| crystal | symmetry | case | theory | remark | result |
|---|---|---|---|---|---|
| Zr₃ZnPtNiAl₃ | #174 | - | SCAN+rVV10 | doubtful: the average over energy may be far from the value at the Fermi level itself, and can even change the other way | average DOS within approximately ±0.2 eV of the Fermi level 0.406 states/eV per atom |
| Li₆InSn | #187 | - | v2-sregTM | - | average DOS within approximately ±0.2 eV of the Fermi level 0.414 states/eV per atom |
| BaPdSiGe2 | I4mm | - | LAK | - | average DOS within approximately ±0.2 eV of the Fermi level 0.373 states/eV per atom |
| Ni₂Ga₂Ge | #164 | - | MS2 | - | average DOS within approximately ±0.2 eV of the Fermi level 0.268 states/eV per atom |
| Sc₂HfO₂ | #71 | - | DFT-PBEsol | - | average DOS within approximately ±0.2 eV of the Fermi level 0.576 states/eV per atom; VRH shear modulus G 74.85 GPa; Hill-averaged Young's modulus 194.1 GPa; isotropic Poisson ratio (VRH) 0.296; longitudinal sound speed in the polycrystalline material 5.863 km/s; isotropic aggregate V_S 3.155 km/s |
| Fe₂Co | #164 | under biaxial strain of +1.5% in the (0001) plane | DFT-HSE06 | - | average DOS within approximately ±0.2 eV of the Fermi level 0.319 states/eV per atom; near-E_F spin polarization -38.28 %; largest local magnetic moment (spin contribution) 3.153 μ_B; total energy per atom referenced to zero strain 6.008 meV per atom; average in-plane normal stress (+ tensile, − compressive) 5.301 GPa |
| TaHfC₂ | #160 | - | DFT-r2SCAN | - | average DOS within approximately ±0.2 eV of the Fermi level 0.408 states/eV per atom; mean Fermi velocity ⟨v_F⟩ 4.207 10⁵ m/s; ħω_p (directional average) 4.218 eV; free-carrier plasma energy in the ab plane 4.768 eV; Drude plasma energy ħω_p along the c axis 2.812 eV; bulk resistivity × MFP, directional mean 12.69 10⁻¹⁶ Ω m² |
| InCu2Sn4 | R-3m | - | DFT-PBEsol | - | average DOS within approximately ±0.2 eV of the Fermi level 0.370 states/eV per atom; VRH shear modulus G 19.60 GPa; Hill-averaged Young's modulus 53.49 GPa; elastic constant C11 94.00 GPa; elastic constant C12 48.97 GPa; elastic constant C13 57.02 GPa |
| WC-type tantalum carbide | - | under +2.25% shear between [11-20] and [1-100] | DFT-r2SCAN | - | average DOS within approximately ±0.2 eV of the Fermi level 0.793 states/eV per atom; mean Fermi velocity ⟨v_F⟩ 3.785 10⁵ m/s; total energy per atom referenced to zero strain 3.368 meV per atom; stress in shear 4.130 GPa |
| Lu₂ZrN₂ | #166 | - | DFT (LDA) | - | average DOS within approximately ±0.2 eV of the Fermi level 0.424 states/eV per atom |
| Sc₂Pd₃Pt | #166 | in the unit cell of Sc₂Co₃Pt | WC | - | average DOS within approximately ±0.2 eV of the Fermi level 0.651 states/eV per atom |
| vanadium disulfide | #186 | - | rVV10 | not the ground state; doubtful | average DOS within approximately ±0.2 eV of the Fermi level 0.800 states/eV per atom |
| TaWZr2C4 | P2/m | - | DFT-HSE06 | - | average DOS within approximately ±0.2 eV of the Fermi level 0.245 states/eV per atom |
| W2Ag | Fmmm | - | LDA (VWN) | - | average DOS within approximately ±0.2 eV of the Fermi level 0.726 states/eV per atom; mean Fermi velocity ⟨v_F⟩ 5.035 10⁵ m/s |
| Sr2Zn2GeSn | P-6m2 | - | v2-sregTM | - | average DOS within approximately ±0.2 eV of the Fermi level 0.279 states/eV per atom |
| TiMoPtAl3 | Amm2 | - | DFT (LDA) | - | average DOS within approximately ±0.2 eV of the Fermi level 0.318 states/eV per atom |
| vanadium diantimonide | #140 | (110) in-plane biaxial strain of -3%, no out-of-plane cell relaxation | DFT-r2SCAN | - | average DOS within approximately ±0.2 eV of the Fermi level 0.654 states/eV per atom; total energy per atom referenced to zero strain 32.26 meV per atom; average in-plane normal stress (+ tensile, − compressive) -9.354 GPa |
| Li₃YSb₂ | #164 | - | DFT-PBEsol | - | average DOS within approximately ±0.2 eV of the Fermi level 0.068 states/eV per atom |
| TaNbC2 | R3m | - | BEEF-vdW | - | average DOS within approximately ±0.2 eV of the Fermi level 0.099 states/eV per atom |
| Ba₃LaO₄ | #12 | under biaxial strain of -4.5% in the (001) plane | WC | - | average DOS within approximately ±0.2 eV of the Fermi level 0.207 states/eV per atom; total energy per atom referenced to zero strain 47.09 meV per atom; average in-plane normal stress (+ tensile, − compressive) -9.087 GPa |
| Cu₂Co | #164 | - | PBEsol+SOC | - | average DOS within approximately ±0.2 eV of the Fermi level 1.050 states/eV per atom; largest local magnetic moment (spin contribution) 1.439 μ_B; maximum absolute m_orb over all atomic sites 0.101 μ_B |
| Pd₃Si₂ | #166 | under biaxial strain of -1.2% in the (0001) plane | DFT (LDA) | - | average DOS within approximately ±0.2 eV of the Fermi level 0.470 states/eV per atom |
| NbVCu₈ | #65 | - | DFT-r2SCAN | - | average DOS within approximately ±0.2 eV of the Fermi level 0.547 states/eV per atom |
| Sc3PtGa5 | P-62m | - | DFT-HSE06 | - | average DOS within approximately ±0.2 eV of the Fermi level 0.184 states/eV per atom |
| BaSrIr4Ge4 | Cmmm | - | LDA+U | - | average DOS within approximately ±0.2 eV of the Fermi level 0.283 states/eV per atom |
| BaCdCu2Zn | I-4m2 | - | DFT-HSE06 | - | average DOS within approximately ±0.2 eV of the Fermi level 0.405 states/eV per atom |
| MoNi | #129 | - | AM05 | - | average DOS within approximately ±0.2 eV of the Fermi level 1.208 states/eV per atom; mean Fermi velocity ⟨v_F⟩ 2.158 10⁵ m/s |
| CaCo₃SnGe | #187 | - | mBEEF | - | average DOS within approximately ±0.2 eV of the Fermi level 0.635 states/eV per atom |
| PbGeTe₄ | #97 | (001) in-plane biaxial strain of +1%, no out-of-plane cell relaxation | DFT-HSE06 | - | average DOS within approximately ±0.2 eV of the Fermi level 0.081 states/eV per atom; total energy per atom referenced to zero strain 2.209 meV per atom; average in-plane normal stress (+ tensile, − compressive) 1.127 GPa |
| CaPtZnAl₂ | #107 | - | DFT-HSE06 | - | average DOS within approximately ±0.2 eV of the Fermi level 0.410 states/eV per atom; VRH shear modulus G 28.18 GPa; Hill-averaged Young's modulus 75.15 GPa; elastic constant C11 95.79 GPa; elastic constant C12 53.30 GPa; elastic constant C13 67.44 GPa |
| IST | #71 | - | DFT-r2SCAN | - | average DOS within approximately ±0.2 eV of the Fermi level 0.283 states/eV per atom |
| LaNiO3 | Imma | +1.5% shear strain between [010] and [001] | optB88-vdW | - | average DOS within approximately ±0.2 eV of the Fermi level 0.312 states/eV per atom |